Calculated properties

A Ru atom (bonded to 7 C, and to 3 Ru of the surface) of intact adsorbed tricarbonyl(1,3-cyclohexadiene)ruthenium on Ru(0001), with a quarter layer of O in hcp hollows (2×2) (coverage 0.99 per nm²) was studied in r2SCAN ΔSCF on r2SCAN+rVV10 geometries (remark: its lab check passed, but had no case like this; less sure for a transition metal in a compound), where its Ru 3d5/2 BE (vs. E_F, one-point calibration to experiment) equals 280.71 eV, its Ru 3d5/2 binding energy shift relative to the substrate peak equals 0.71 eV, its Ru 3d5/2 CLS in the initial-state approximation, relative to the substrate peak equals 0.19 eV and its final-state contribution to the Ru 3d5/2 core-level shift relative to the substrate peak equals 0.52 eV.